First-principles data

GGA-PBEsol run on B2 Co9 Ge4 (I4̄2m) finished: density of states within about 0.4 eV of the Fermi level = 0.877 states/eV per atom, spin polarisation near the Fermi level = -19.14 %, largest spin moment on one atom = 0.466 μB
vdW-DF3-opt1 run on Al15 Rh16 Sb1 (Fm3̄m) finished: density of states within about 0.4 eV of the Fermi level = 0.480 states/eV per atom
r2SCAN+rVV10 run on Hf4PtSe6Te4 (P3m1), P substituting for Te (site 4 of 4), 25% P finished: density of states within about 0.4 eV of the Fermi level = 0.253 states/eV per atom
GGA-PBEsol run on Hf2TaSe6, neutral Hf vacancy in a sheet, 27-atom cell (remark: doubtful) finished: density of states within about 0.4 eV of the Fermi level = 0.322 states/eV per atom
GGA-PBEsol run on Al1 In7 (Fm3̄m), neutral In vacancy (next to 12 In), 32-atom host supercell (remark: doubtful) finished: density of states within about 0.4 eV of the Fermi level = 0.552 states/eV per atom
HSE run on Au1 Bi2 Ca1 (P4/nmm), neutral Bi antisite on the Au site, 32-atom host supercell finished: density of states within about 0.4 eV of the Fermi level = 0.452 states/eV per atom
r2SCAN-L run on Au1 N2 Si1 Ti4 (P6̄m2), substitutional In on the Si site, 1 out of 4 finished: density of states within about 0.4 eV of the Fermi level = 0.501 states/eV per atom
r²SCAN run on Pt5Cu2Ga (Pbam), Ag substituting for Cu, 1 in 8 finished: density of states within about 0.4 eV of the Fermi level = 0.572 states/eV per atom
HSE run on C3 Nb2 Ti2 (P1̄), neutral Nb antisite on the Ti site, 28-atom host supercell finished: density of states within about 0.4 eV of the Fermi level = 0.303 states/eV per atom
r2SCAN+rVV10 run on Au1 Ni2 Sn2 (P3m1) finished: density of states within about 0.4 eV of the Fermi level = 0.365 states/eV per atom
WC run on Nb2 Sb2 Ti3 Zr1 (I4mm) finished: density of states within about 0.4 eV of the Fermi level = 0.804 states/eV per atom
GGA-PBEsol run on BaMgAgGe2 (I-4m2), Si substituting for Ge, 1 in 10 finished: density of states within about 0.4 eV of the Fermi level = 0.282 states/eV per atom